Computed values

Q: What does DFT-PBEsol give for cubic Ga4Sb3P in P-43m, no. 215 (uniaxial strain ∥ [111]: -4.5%, transverse dimensions constant)?
A: The theoretical band gap is 0.00 eV.

Task: estimate the DFT-HSE06 result for tetragonal AgZn2InSe4 (silver zinc indium selenide) in I-42m, no. 121 (ε_biax = -4.5% in the (001) plane, all other strains zero).
Answer: theoretical band gap 1.66 eV